* SnZn₂SrSi [I4mm], on the lattice of SrZn2GaSi: WC density of states N(E) averaged over approximately E_F ± 0.2 eV 0.285 states/eV per atom
* Sn₂Ni₂ScLa [P3̄m1], +1.5% shear strain between [11-20] and [0001]: DFT (r2SCAN) softest optical mode frequency at q = 0 (negative if unstable) 89.14 cm-1
* GaNi₂Ge [P6₃/mmc]: SCAN (remark: doubtful: it includes the strain energy of another functional's geometry) E_form -0.27 eV per atom
* Ga₅N₄Sb [Imm2]: PET-MAD-S 1.6 (machine-learned potential) K_0 127 GPa
* ZrCrCN [R3m]: rVV10 (remark: not the ground state) E_form -0.72 eV per atom
* AlGaZnSO₃ [P1]: SevenNet-0 (machine-learned potential) cell volume per atom 14.8 A^3/atom
* KGaTe2 [I4/mcm]: BEEF-vdW CBM effective mass 0.30 m₀
* Al₄AgMg [C2/m]: hybrid DFT (HSE06) (remark: without LO-TO splitting) maximum zone-center phonon frequency (no LO-TO splitting) 316 cm-1
* GdKTe₂ [R3̄m], +0.8% uniaxial strain along [0001]: r2SCAN+SOC largest on-site spin moment 6.782 Bohr magnetons, largest absolute orbital contribution to an atom's magnetic moment 0.010 Bohr magnetons
* V₂HfS₄Se₂ [P3̄m1]: HISS largest on-site spin moment 1.731 Bohr magnetons
* Nb₃N₂ [R3̄c]: rSCAN density of states N(E) averaged over approximately E_F ± 0.2 eV 0.490 states/eV per atom
* Cu₂Mg₂Ca₃P₄ [P3̄m1]: DFT (r2SCAN) K_0 71 GPa
* Rh4Ni [C2/m]: DFT (r2SCAN) density of states N(E) averaged over approximately E_F ± 0.4 eV 1.306 states/eV per atom, degree of spin polarisation around E_F -8.95 %, largest on-site spin moment 0.883 Bohr magnetons
* Ga₂PdF₆ [Fm3̄m]: DFT-LDA stiffness matrix element C44 5.61 GPa, Poisson's ratio (Voigt–Reuss–Hill average) 0.413, longitudinal wave speed c_L in a polycrystal 3.092 km s⁻¹, polycrystalline transverse sound velocity 1.188 km s⁻¹, elastic Debye temperature θ_D 169.0 K
* Ba2AgAu4Sb3 [P-4m2]: DFT (PBEsol) cell volume per atom 25.1 A^3/atom
* PbCdSe₂ [P4/mmm]: SevenNet-0 (machine-learned potential) G_VRH 23.83 GPa, VRH-averaged elastic modulus E 61.93 GPa, stiffness matrix element C11 81.76 GPa, stiffness matrix element C12 46.57 GPa, stiffness matrix element C13 25.83 GPa, stiffness matrix element C33 103.5 GPa